Simulation summary

LaBiN2Br2 (Pmm2) / SCAN / calculated band gap: 0.00 eV
Ge$_{7}$Si$_{9}$ (Pm), -1.2% isotropic strain within the (010) plane / GFN1-xTB (tight binding) (remark: doubtful: the gap is so narrow that the bands may be crossed or inverted) / calculated band gap: 0.07 eV
Sn$_{2}$CuAg$_{5}$ (P2$_{1}$/m), uniaxially strained by +2.4% along [001], zero transverse strain / r2SCAN / calculated band gap: 0.00 eV
ZnCdSeTe (Pmm2) / PBE+D3(BJ) / calculated band gap: 0.52 eV